Simulation summary

amorphous multicomponent oxide with In, Ga and Zn cations in a mole ratio of 1:2:1, O atom (bonded to 2 In and 2 Zn at 2.00 to 2.30 Å), defect-free, quenched sample 6 by HSE06 on r²SCAN geometries (remark: such values missed their lab check; a learned potential made the glass) → ¹⁷O quadrupolar coupling constant C_Q 1.77 MHz
amorphous multicomponent oxide with In, Ga and Zn cations in a mole ratio of 2:1:2, O atom (bonded to 3 In and 1 Zn; 2.78 Å from the defect) at an O vacancy with one H 2.2 Å away (charge -1; as H on metal; the missing O was bonded to 3 In and 1 Ga; the metals nearest to the vacant site are Ga at 1.6 Å, In at 2.2 Å, In at 2.5 Å, In at 2.5 Å and Ga at 3.4 Å) by HSE06 on r²SCAN geometries (remark: such values missed their lab check; a learned potential made the glass; it may ionize in a larger cell; metals trap two of the electrons, and in HSE06 such forms are almost never as stable as charge +1) → ¹⁷O quadrupolar coupling constant C_Q -2.33 MHz